First-principles data

HSE06 (relaxed in HSE06) gives interstitial H in non-crystalline In-Sn oxide of metal ratio In:Sn = 9:1 (153-atom model no. 3) (remark: a learned potential made the glass; not checked against measurements; the RPA puts such levels lower in energy) a thermodynamic transition level (+1/-1) below E_C (most favorable site per charge state, only hydride configurations at q = -1) of -1.32 eV and a (+1/-1) charge transition level below the conduction band minimum, between the most stable site of each charge state of -1.06 eV.
r²SCAN on r²SCAN+rVV10 geometries gives a C atom (in C4H10AlO; bonded to H, O and 2 C) of the adsorbed product of the step AlMe2(OiPr) → AlMe(OiPr)* + Me* on pristine tungsten (110) substrate (surface coverage 0.88 nm⁻²) (remark: the product may have lower forms) a Bader atomic charge q(C) in the electronic ground state of 0.50 e, a Bader charge of C with the core hole (hole charge included) of -0.56 e and an adsorbate's uptake of Bader electrons in response to core ionisation (overstates the charge transfer) of 0.59.
PW6B95-D3(BJ)//ωB97X-D3(BJ) gives the gas-phase ligand exchange NiCp(NO) + AlCl3 → NiCl(NO) + AlCpCl2 (remark: not checked against measurements; spin-contaminated; one step's saddle wasn't found in DFT) a relative enthalpy ΔH of the singlet TS in step 1 of 2 at 298 K (separated reactants as zero) of -34.7 kJ/mol.
r²SCAN+rVV10 gives the etch step *AlF + HF(g) → *AlF-F + H (on 1 O), where F is shared with Al (HF splitting its H-F bond; once the site has reacted with 1 HF) on bare α-Al2O3(1-102) (1.22 nm² cell) a position of the slab's highest filled level prior to reaction, with the vacuum level set to zero of -6.79 eV, a LUMO level of the slab before the etch step (E_vac = 0) of -2.07 eV, a slab HOMO energy vs. vacuum after reaction, with any gas-phase product removed of -6.67 eV and a lowest unoccupied orbital energy ε_LUMO of the slab relative to E_vac (post-step, any volatile product removed) of -2.00 eV.
harmonic transition-state theory on rev-vdW-DF2 gives H loss from adsorbed N2H4 to give NH2NH* and H* on Rh(111) after preadsorption of 1.9 C5H5 per nm² (slab area 1.57 × 10⁻¹⁴ cm² per cell) (remark: this method missed its lab check on clean surfaces' barriers) a log10 of the forward rate coefficient in s⁻¹ at 200 °C of 5.5, a log10 of the forward rate coefficient in s⁻¹ at 300 °C of 6.6, a log10 of the forward rate coefficient in s⁻¹ at 400 °C of 7.4 and a log10 of the reverse rate constant in s⁻¹ at 300 °C, per site at unit coverages of 3.2.
PBEsol on r²SCAN+rVV10 geometries gives an M-phase (P21/c) ZrO2 (001) film with 6 layers of metal ions and vacuum on both sides (2×1 cell, bare, 1 Al_Zr + 1 H_i per 54 Å² cell, dopants in the middle layers) (remark: not checked against measurements) a reaction energy for Al doping that consumes corundum and H2O and yields monoclinic ZrO2 of 0.762 eV per Al and an absolute change in vacuum-level offset upon doping of 0.06 eV.
PBEsol on r²SCAN+rVV10 geometries gives a free-standing (100) film of 6 cation layers cut from α-PbO2-type (Pbcn) TiO2 (indexed on a 4.5 × 5.5 × 4.9 Å cell, with 1 HF taken up on each face per 27 Å² cell) (remark: not checked against measurements) a γ_surf (mean of both faces, relative to the crystal and free HF at 0 K) of 0.23 J/m² and a ΔE_ads per HF vs. the bare slab (exothermic if negative) of -1.795 eV.
rev-vdW-DF2 gives C atom adsorbed on Ir(211) at a CHC precoverage of 3.7 nm⁻² (slab area 1.09 × 10⁻¹⁴ cm² per cell) (remark: the search may have missed a lower arrangement of the layer) a q_Bader(ads) of -0.49 e, a work function shift upon adsorption of 0.03 eV and a wavenumber of the stiffest harmonic adsorbate mode of 624 cm-1.
r²SCAN ΔSCF on r²SCAN+rVV10 geometries predicts that a surface In atom (bonded to 3 O, and to N of the adsorbate; 1.0 Å below the adsorbate-free surface's top heavy atom) beside the adsorbed product of the step Hf(NMe2)3* → Hf(NMe2)2* + NMe2* (earlier: Hf(NMe2)4 dissociates at its bond to NMe2) on bare a-InGaZnO4 (surface coverage 0.86 nm⁻²) (remark: its lab check passed, but had no case like this; one small patch, and a learned potential made the glass; the product may have lower forms) has an In 3d5/2 CLS relative to the substrate component of -0.08 eV, an initial-state contribution to the In 3d5/2 core-level shift relative to the substrate peak of -0.09 eV and a ΔBE_final(In 3d5/2) vs. substrate peak of 0.01 eV.
PBEsol on HSE06 geometries gives Ca on Hf's site next to interstitial Cu in monoclinic HfO2 [P21/c] (charge +2, spin 1/2, about C1 symmetry, nucleus: Hf with 7 O at 2.07 to 2.18 Å, 2.07 Å from the atom with the most spin) (remark: the isotropic part lacks core polarization) a ¹⁷⁷Hf isotropic hyperfine parameter a_iso of -16.6 MHz and an axial part (A∥ − A_iso)/2 of the ¹⁷⁷Hf hyperfine tensor of 0.57 MHz.
harmonic transition-state theory on r²SCAN+rVV10//rev-vdW-DF2 gives the reaction N2* → 2 N* on Si/Ti-terminated Ti5Si3(0001) (remark: the same calculation in rev-vdW-DF2 missed its lab check on barriers; run without spin, with rev-vdW-DF2's change with spin added; the program warned about an electronic state; an adsorbed atom has sunk below the surface) a log10 of the reverse rate constant in s⁻¹ at 300 °C, per site at unit coverages of -49.1.
harmonic transition-state theory on RPBE//rev-vdW-DF2 predicts that *Co(CO)3 decomposition to *Co(CO)2 + *CO over the Si-terminated (111) facet of CoSi2 already covered by 2.7 Co adatoms per nm² (slab area 1.12 × 10⁻¹⁴ cm² per cell) has a log10 of the forward rate coefficient in s⁻¹ at 200 °C of 11.3, a log10 of the forward rate coefficient in s⁻¹ at 300 °C of 11.6 and a log10 of the forward rate coefficient in s⁻¹ at 400 °C of 11.8.
PBEsol on HSE06 geometries gives a manganese–vacancy defect pair (Mn_Ga–V_N) in GaN (gallium mononitride) (charge 0, spin 5/2, about Cs symmetry, nucleus: Ga with 4 N at 1.94 to 1.97 Å, 5.13 Å from the atom with the most spin) a ⁶⁹Ga quadrupole coupling constant of 6.49 MHz and a spin-up minus spin-down electron count in the atom's Voronoi cell of 0.006 electrons.
ωB97M-V/SMD//B3LYP-D4 gives the aqueous cleavage of the Zn-O bond of Zn(OH)(H2O)2-OZn(OH)(H2O)2 (a cluster model of an oxide of In, Ga, Zn or Sn, such as IGZO or ITO) by HF2⁻ with NH4⁺ (3 extra explicit H2O, [preassociated etchant] = 1 M, via initial coordination of the entering group to the metal) (remark: this method missed its lab check; includes the metal's uptake of water; the metal may hold too few waters; forms with a further bridge, which can be much lower, were left out) an electronic energy of the entrance-channel complex relative to the separated-reactant asymptote of -121.4 kJ/mol, a ΔE‡_el (separated reactants → TS1, Zn-F bond formation) of -111.0 kJ/mol, a ΔE(TS2, Zn–O cleavage) relative to separated reactants of -91.2 kJ/mol and an electronic energy ΔE of the product complex referenced to the free reactants of -111.0 kJ/mol.
DD-PBE0 on HSE06 geometries gives a substitutional cadmium impurity at the silicon site in α-quartz silicon(IV) oxide [P3221, #154] (charge +1, spin 3/2, about C1 symmetry, nucleus: Cd with 5 O at 2.02 to 2.49 Å, part of the defect, 3.08 Å from the atom with the most spin) (remark: a lower, rearranged state exists; the isotropic part lacks core polarization) an isotropic part of the hyperfine interaction with cadmium-111 of 38.7 MHz and a ¹¹¹Cd dipolar hyperfine constant A_dip (A∥ = A_iso + 2A_dip) of 1.27 MHz.
harmonic transition-state theory on RPBE//rev-vdW-DF2 gives the reaction MoO2(acac)2* → MoO(acac)2* + O* on Mo(111) (acac: acetylacetonate) (remark: only an estimate, as no saddle converged) a log10 of the forward rate coefficient in s⁻¹ at 200 °C of 7.2, a log10 of the forward rate coefficient in s⁻¹ at 300 °C of 8.3, a log10 of the forward rate coefficient in s⁻¹ at 400 °C of 9.0, a log10 of the reverse rate constant in s⁻¹ at 300 °C, per site at unit coverages of 4.4 and a log10 of the fraction of gas-phase collisions with the surface that lead to reaction at 300 °C of 0.0.
RPBE predicts that Mn solute at the (11-24)[1-100] symmetrical tilt grain boundary in hcp Ru (areal solute density 1/0.65 nm⁻²) (remark: the same calculation in r2SCAN missed its lab check) has a segregation energy at the most stable site, relative to a substitutional site in bulk Ru (negative = favorable segregation) of -0.20 eV.
transition-state theory with Eckart tunneling on PW6B95-D3(BJ)//ωB97X-D3(BJ) predicts that the gas-phase proton-transfer reaction WO(CH3O)3Cl + CH3OH → WO(CH3O)4 + HCl (remark: the same calculation in ωB97M-V missed its lab check on rates) has a log10 rate constant (cm3 molecule-1 s-1, 100 °C, high-P limit) of -15.9, a log10 rate constant (cm3 molecule-1 s-1, 200 °C, high-P limit) of -15.8, a log10 rate constant (cm3 molecule-1 s-1, 300 °C, high-P limit) of -15.6 and a log10 rate constant (cm3 molecule-1 s-1, 400 °C, high-P limit) of -15.5.
r²SCAN+rVV10 gives Co_2/ML-MoTe2 (ML = monolayer) (most favorable adsorption geometry found, cluster unreacted with the surface) (remark: this method missed its lab check; an atom lies within the surface; a much lower form may have been missed; rests on an intact structure that is metastable against reacting with the surface; the flat form isn't level) a per-atom atomization energy of the supported cluster, to free atoms and the bare surface of 3.04 eV.
HSE06 predicts that a substitutional bismuth impurity at the aluminum site in magnesium aluminium oxide spinel [Fd-3m, #227] (remark: a charge may not be stable) has a photoluminescence linewidth at 300 K for recombination of a conduction-band electron with the defect in charge state +1 of 0.78 eV.
r²SCAN gives a Ga atom (bonded to 4 O at 1.84 to 1.87 Å) in amorphous In-Ga-Zn oxide (In:Ga:Zn = 2:3:1) (defect-free, quenched sample 3) (remark: such values missed their lab check; a learned potential made the glass) a ⁷¹Ga C_Q of -13.3 MHz and an asymmetry parameter η of the electric field gradient tensor of 0.70.
ωB97M-V/SMD//B3LYP-D4 predicts that the aqueous cleavage of the Si-O bond of Si(OH)3-OB(OH)3⁻ (a cluster model of borosilicate glass) by H2PO4⁻ (3 further explicit waters, etchant at 1 mol/L, associative path) (remark: this method missed its lab check; continuum solvation is poor at so high a charge) has a ΔG‡(25 °C, largest rise from reactants or any earlier minimum) of 51.9 kJ/mol, a log10 of the pseudo-first-order Eyring rate constant per bond in s⁻¹ at 25 °C and 1 mol/L etchant of 3.7 and a dilute-limit log k at 25 °C (k = second-order Eyring rate constant per bond in M⁻¹ s⁻¹) of 4.6.
LAK on r²SCAN geometries predicts that a Ga atom (with a share of the trapped electrons; neighbours O at 1.85, 1.88 and 1.97 Å; nearest metal Ga at 2.65 Å; 1.42 Å from the defect) at an O vacancy (charge 0; the missing O was bonded to 2 Ga and 1 Zn; nearest metals Ga at 1.4 Å, Ga at 1.5 Å, Zn at 2.1 Å, Zn at 3.1 Å and Ga at 3.1 Å) in amorphous gallium zinc oxide with an atomic Ga:Zn ratio of 2:1 (remark: such values missed their lab check; a learned potential made the glass) has a ⁷¹Ga C_Q of 22.3 MHz and an asymmetry parameter η of the electric field gradient tensor of 0.26.
r²SCAN gives a Zn atom (neighbours O at 1.90, 1.96 and 2.00 Å; H at 1.64 Å; nearest metal Zn at 2.70 Å; 1.64 Å from the defect) at an O vacancy with one H 3.1 Å away (charge -1; as H on metal; the missing O was bonded to 1 In, 1 Ga and 2 Zn; the metals nearest to the vacant site are In at 1.7 Å, In at 2.1 Å, Zn at 2.2 Å, Ga at 2.7 Å and Zn at 3.2 Å) in amorphous phase of In-Ga-Zn-O with 1:1:2 cation stoichiometry (remark: such values missed their lab check; a learned potential made the glass; metals trap two of the electrons, and in HSE06 such forms are almost never as stable as charge +1; includes a lasting rearrangement of the glass) a ⁶⁷Zn C_Q of -17.1 MHz and an asymmetry parameter η of the electric field gradient tensor of 0.85.